Task: estimate the optB88-vdW result for RuIrSi4(11-20) surface (space group R-3m) (7.6 Å thin film).
Answer: work function φ 5.02 eV

Task: estimate the SevenNet-0 (machine-learned potential) result for vanadium incorporated on the W sublattice in W2B (space group I4/mcm) (substituted fraction x = 1/16).
Answer: substitution energy -0.44 eV

Q: What does DFT (PBEsol) give for Zn4SSeTe2(11-20) surface (space group P3m1) (8.2 Å thin film)?
A: The surface formation energy is 0.25 J/m².

Task: estimate the WC result for a neutral Cd vacancy in BeCdSi2P4 (space group I-4) (32-atom cell, from the pure elements) (remark: doubtful: it includes the strain energy of another functional's geometry).
Answer: formation energy E_f 2.88 eV